Computed values

- ScNbH2 [Pmmm], +1.6% uniaxial strain along [100]: MACE-MPA-0 (machine-learned potential) ΔE vs. the undeformed cell 1.060 meV per atom, applied uniaxial stress (σ > 0 for tension) 1.799 GPa
- ScIrPd [Imma]: MACE-MPA-0 (machine-learned potential) incompressibility 156 GPa